Q: What does MACE-MPA-0 (machine-learned potential) give for Cd3HgSb4P4 [R3m]?
A: The elastic constant C11 is 48.96 GPa, the elastic constant C12 is 21.75 GPa, the elastic constant C13 is 11.02 GPa, the elastic constant C33 is 18.78 GPa, the elastic constant C44 is 0.45 GPa and the highest zone-centre vibration of the computed cell is 240.7 cm⁻¹.

Task: estimate the r2SCAN result for L12 AlPt3 ((110)-plane biaxial strain: -1.6%).
Answer: density 17.57 g/cm³, mean distance to the nearest neighbour 2.706 Å, shortest distance from Al to its first shell of neighbours 2.706 Å, longest distance from Al to its first shell of neighbours 2.794 Å and strain normal to the (110) plane 1.585 %
Measurements on unstrained AlPt3 (phase not stated) find a density of 17.453 g/cm³ (X-ray).

Q: What does r2SCAN give for InGa3Al2Sb6 [C222]?
A: The lowest optical phonon at the zone centre (negative if imaginary) is 51.51 cm⁻¹, the mean lattice thermal conductivity at 300 K is 19.28 W/(m K) and the mean lattice thermal conductivity at 300 K with a single isotope of each element is 19.50 W/(m K).

Task: estimate the PBEsol result for In6P4AsSb [P3m1] (remark: without LO-TO splitting).
Answer: top optical phonon 319 cm⁻¹

Q: What does PBEsol give for GaInPSb [I212121] (remark: without LO-TO splitting)?
A: The top optical phonon is 317 cm⁻¹.

Q: What does vdW-DF-C09 give for Tl2TeCl2Br4 [I4/m] (remark: without LO-TO splitting)?
A: The top optical phonon is 260 cm⁻¹.

Task: estimate the PBEsol result for AlGa3Sb2P2 [Cmm2].
Answer: transverse speed of sound in a polycrystal 2.866 km/s and elastic Debye temperature 327.8 K

Task: estimate the PBEsol result for Al2GaBP4 [R3m].
Answer: energy of formation -0.30 eV per atom